- Ca<sub>2</sub>ZnFeSi<sub>4</sub>O<sub>12</sub> (#5): r2SCAN+U AFM ordering temperature (T<sub>N</sub>) 1.6 K, MFA critical temperature T<sub>c</sub> 2.4 K, Weiss constant θ -1.9 K, total magnon bandwidth W<sub>mag</sub> 0.34 meV, maximum magnon velocity 0.21 km s⁻¹, slowest magnon speed 0.07 km s⁻¹
- C<sub>20</sub>H<sub>10</sub>O<sub>4</sub> (#2): r2SCAN+rVV10 effective electron mass at 7° to the [1−10] direction 2.7 m_e, effective electron mass at 6° to the [110] direction 11 m_e, electron effective mass at 6° from c* 32 m_e
- Sc4C2ON (I-4m2): DFT-r2SCAN absorption cross section per unit volume of a small sphere in water from 400 to 700 nm 20 μm²/μm³, absorption cross section per unit volume of a small sphere in water from 700 to 1350 nm 13 μm²/μm³
- NbCo<sub>5</sub>Al<sub>4</sub> (#123): DFT-r2SCAN NN Co–Al separation 2.45 Å, NN Nb–Co separation 2.67 Å
- BaPdNp<sub>2</sub>S<sub>4</sub> (#63): DFT-r2SCAN calculated E<sub>g</sub> (direct) 0.28 eV, calculated band gap with SOC 0.00 eV
- Fe<sub>2</sub>RhSi (#99): DFT-r2SCAN local magnetic moment on Rh 0.30 μ_B, local magnetic moment on Si -0.06 μ_B
- Mg2Ni7 (C2/m): DFT-r2SCAN modulus of elasticity in shear 70.9 GPa, Young's modulus 183 GPa, transverse contraction ratio 0.29, ρ<sub>calc</sub> 6.97 g cm⁻³, B 147 GPa, universal anisotropy 0.43
- EuVO<sub>3</sub>Cl (#14): DFT-r2SCAN magnetic moment 1.2 μ_B/atom
- Sr6FeRu2O12 (C2/m): r2SCAN+U average Bader volume of Sr 16.5 Å^3, average Bader volume of Fe 7.2 Å^3, average Bader volume of Ru 9.8 Å^3, average Bader volume of O 13.7 Å^3
- C<sub>8</sub>H<sub>22</sub>I<sub>6</sub>N<sub>2</sub> (#2): r2SCAN+rVV10 ΔE<sub>hull</sub> 42 meV/atom, E<sub>coh</sub> 3.70 eV per atom, ρ<sub>calc</sub> 2.96 g cm⁻³, heat of formation with spin-orbit effects included -0.238 eV per atom
- Sr3Bi2Se6 (R-3m): r2SCAN shifted to the HSE06 gap with spin–orbit coupling calculated absorption threshold measured from the band-gap energy 0.04 eV, E<sub>onset</sub> (direct absorption, α = 10/μm) 1.69 eV, optical absorption coefficient for vertical transitions at a wavelength of 589 nm 17 per μm, photovoltaic efficiency limit of a 0.5 μm film from direct optical transitions 19.8 %
- Ti<sub>5</sub>Sn<sub>4</sub> (#193): DFT-r2SCAN mean Bader charge on titanium atoms 1.05 e, mean Bader charge on tin atoms -1.31 e